Calculated properties

We ran DFT (r2SCAN) on the (100) surface of TaIrSn [F-43m] and found that its surface energy per unit area is 2.55 J m⁻².

When HfZr3O8 [P-42m] is calculated with DFT (r2SCAN), the bulk modulus is 190 GPa.

We ran HSE06+D3 on Bi2Sn2S5 [P-3m1] and found that its total magnetic moment per atom is 0.00 Bohr magnetons per atom.

We ran DFT (r2SCAN) on a (103) slab of Y2HfS5 [Pnma] and found that its surface energy per unit area is 0.70 J m⁻².